DFT results

bare tungsten(110) versus amorphous SiO2, OH coverage 4.1 nm⁻², initial uptake of HfCl4 after the inhibitor iodoethane (100 Pa; a full layer wherever it stays), partial pressure of the precursor: 10 Pa / transition-state theory on optB88-vdW//r2SCAN+rVV10 (no better than guessing on published processes) (remark: r2SCAN+rVV10 missed its lab check on sticking probabilities; first steps on ideal surfaces, not a film's selectivity; one patch of a glass that a learned potential made; the limits are for a further step that takes 1 s or no time; the slab has a lower form; this approach missed its lab check on selectivity; uptake on W(110) is rough) / lower bound on the base-10 logarithm of the uptake rate on W(110) relative to SiO2 at 150 °C -14.9 / lower bound on the base-10 logarithm of the uptake rate on W(110) relative to SiO2 at 250 °C -15.5 / lower bound on the base-10 logarithm of the uptake rate on W(110) relative to SiO2 at 350 °C -15.8 / upper limit of log10(R_W(110)/R_SiO2) for uptake at 150 °C -2.0 / upper limit of log10(R_W(110)/R_SiO2) for uptake at 250 °C -2.4 / upper limit of log10(R_W(110)/R_SiO2) for uptake at 350 °C -2.7